compound	symmetry	theory	vibrational free energy (50 K) [meV/atom]	vibrational free energy (100 K) [meV/atom]	vibrational free energy (200 K) [meV/atom]	vibrational free energy (298 K) [meV/atom]	vibrational free energy (600 K) [meV/atom]	vibrational free energy (1000 K) [meV/atom]
3R-Lu$_2$CCl$_2$	-	r2SCAN+rVV10	41	38	22	-3	-123	-339
ZrGeSe3S	Cmc2_1	r2SCAN+rVV10	32	28	9	-20	-153	-389
Ge(PO$_4$)F	Pnma, orthorhombic	DFT (r2SCAN)	93	92	86	73	5	-137
baddeleyite-type NbON	P2$_1$/c, monoclinic	DFT (r2SCAN)	78	77	72	60	-11	-159
MnIn$_2$O$_4$	Fd$\bar{3}$m, cubic	r2SCAN+U	59	57	47	30	-62	-241
BiCuZrS4	Imma	DFT (r2SCAN)	33	29	9	-20	-154	-390
FeSb$_2$F$_8$	P$\bar{1}$, triclinic	r2SCAN+U+rVV10	44	41	26	1	-115	-326
half-Heusler ScPtBi	-	DFT (r2SCAN)	25	19	-4	-39	-189	-447
Ca$_6$ZrO$_8$	Fm$\bar{3}$m, cubic	DFT (r2SCAN)	58	57	48	32	-56	-229
La2MgPdO6	P21/c	DFT (r2SCAN)	61	59	50	32	-59	-236
CuIn$_3$P$_2$S$_2$	P$\bar{4}$m2, tetragonal	DFT (r2SCAN)	35	31	12	-17	-149	-382
YAlWO6	P-31c	DFT (r2SCAN)	74	73	65	51	-27	-185